{"formula": "MgGeAs2", "sg": "I-42d", "xc": "PET-OMAD-S (machine-learned potential)", "shear modulus (Hill average) [GPa]": 24.57, "Young's modulus (Hill average) [GPa]": 64.14, "elastic constant C11 [GPa]": 82.33, "elastic constant C12 [GPa]": 45.51, "elastic constant C13 [GPa]": 43.42, "elastic constant C33 [GPa]": 68.18}
{"formula": "ordered ZnSnSe1.5Te0.5", "sg": "Cm", "xc": "MACE-MPA-0 (machine-learned potential)", "shear modulus (Hill average) [GPa]": 8.62, "Young's modulus (Hill average) [GPa]": 21.64, "highest zone-centre vibration of the computed cell [cm⁻¹]": 215.4, "Poisson's ratio (Hill average)": 0.255, "longitudinal speed of sound in a polycrystal [km/s]": 2.286, "transverse speed of sound in a polycrystal [km/s]": 1.311}
{"formula": "Na2GeN2", "sg": "I4/mmm", "xc": "GAM", "shear modulus (Hill average) [GPa]": 17.99, "Young's modulus (Hill average) [GPa]": 45.99, "Poisson's ratio (Hill average)": 0.278}
{"formula": "Mn4Al4Si3Ge", "sg": "I4mm", "xc": "SevenNet-l3i5 (machine-learned potential)", "shear modulus (Hill average) [GPa]": 29.12, "Young's modulus (Hill average) [GPa]": 81.70, "highest zone-centre vibration of the computed cell [cm⁻¹]": 384.0, "energy of mixing from MnAlGe and MnAlSi in the P4/nmm structure [meV/atom]": 4.551, "Poisson's ratio (Hill average)": 0.403, "longitudinal speed of sound in a polycrystal [km/s]": 6.173}
{"formula": "HgZn2SSe2", "sg": "P3m1", "xc": "PET-MAD-S 1.6 (machine-learned potential)", "shear modulus (Hill average) [GPa]": 23.17, "Young's modulus (Hill average) [GPa]": 61.38, "elastic constant C11 [GPa]": 88.81, "elastic constant C12 [GPa]": 39.64, "elastic constant C13 [GPa]": 38.82, "elastic constant C33 [GPa]": 116.0}
{"formula": "Mn3HgTe4", "sg": "P1", "xc": "PET-OMat-S (machine-learned potential)", "shear modulus (Hill average) [GPa]": 11.15, "Young's modulus (Hill average) [GPa]": 30.15, "Poisson's ratio (Hill average)": 0.352, "longitudinal speed of sound in a polycrystal [km/s]": 2.982, "transverse speed of sound in a polycrystal [km/s]": 1.426, "elastic Debye temperature [K]": 148.6}
{"formula": "InGaAl4P6", "sg": "P3m1", "xc": "PET-MAD-S 1.6 (machine-learned potential)", "shear modulus (Hill average) [GPa]": 44.08, "Young's modulus (Hill average) [GPa]": 111.3, "elastic constant C11 [GPa]": 141.4, "elastic constant C12 [GPa]": 53.66, "elastic constant C13 [GPa]": 35.95, "elastic constant C33 [GPa]": 170.3}
{"formula": "WTaNbAl9", "sg": "Fmm2", "xc": "MACE-MPA-0 (machine-learned potential)", "shear modulus (Hill average) [GPa]": 103.8, "Young's modulus (Hill average) [GPa]": 255.9, "Poisson's ratio (Hill average)": 0.233, "longitudinal speed of sound in a polycrystal [km/s]": 6.790, "transverse speed of sound in a polycrystal [km/s]": 4.007, "elastic Debye temperature [K]": 536.0}
{"formula": "Li2Pb2Se3", "sg": "C2/m", "xc": "PET-OMAD-S (machine-learned potential)", "shear modulus (Hill average) [GPa]": 13.81, "Young's modulus (Hill average) [GPa]": 34.18, "highest zone-centre vibration of the computed cell [cm⁻¹]": 364.2, "Poisson's ratio (Hill average)": 0.238, "longitudinal speed of sound in a polycrystal [km/s]": 2.496, "transverse speed of sound in a polycrystal [km/s]": 1.464}
{"formula": "HfGeO4", "sg": "I-4m2", "xc": "DFT (PBEsol)", "shear modulus (Hill average) [GPa]": 59.74, "Young's modulus (Hill average) [GPa]": 161.8, "elastic constant C11 [GPa]": 322.3, "elastic constant C12 [GPa]": 101.5, "elastic constant C13 [GPa]": 139.4}
{"formula": "In4Al4NAs7", "sg": "R3m", "xc": "PET-MAD-S 1.6 (machine-learned potential)", "shear modulus (Hill average) [GPa]": 33.13, "Young's modulus (Hill average) [GPa]": 85.39, "elastic constant C11 [GPa]": 115.6, "elastic constant C12 [GPa]": 45.79, "elastic constant C13 [GPa]": 36.58, "elastic constant C33 [GPa]": 137.8}
{"formula": "SiC", "sg": "I212121", "xc": "PET-OMAD-S (machine-learned potential)", "shear modulus (Hill average) [GPa]": 124.6, "Young's modulus (Hill average) [GPa]": 302.5, "Poisson's ratio (Hill average)": 0.214, "Vickers hardness (empirical estimate) [GPa]": 18.82, "longitudinal speed of sound in a polycrystal [km/s]": 10.59, "transverse speed of sound in a polycrystal [km/s]": 6.392, "observed": "SiC (6H, P63mc): Young's modulus 470 GPa (single crystal, 298 K, indentation on basal plane; platelets with minor 4H, indentation elastic recovery); SiC (phase not stated): shear modulus 181 GPa (ceramic, 99.99% pure), longitudinal speed of sound 11.99 km/s (ceramic, armour-grade tile, density 3.152 g/cm3, ultrasonic), transverse speed of sound 7.43 km/s (ultrasonic); SiC (α, P63mc): Poisson's ratio 0.16 (ceramic, 1% voids, 3.177 g/cm3), Vickers hardness 2500 kgf/mm² (pressureless-sintered dense commercial ceramic)"}